DFT results

4H-SiC, vacancy–carbon complex (V_{Si}–C_{Si}), 4H polytype, charge -2, spin 1, on the hexagonal site of Si and the quasi-cubic site of Si, about C1 symmetry, nucleus: C with 4 Si at 1.87 to 1.90 Å, 2.92 Å from the atom with the most spin, mean of 2 alike by DD-PBE0 on HSE06 geometries → isotropic ¹³C hyperfine coupling a 10.3 MHz, axial ¹³C hyperfine coupling b (A∥ = a + 2b) 1.77 MHz, net spin on the atom (in its Voronoi cell) 0.033 electrons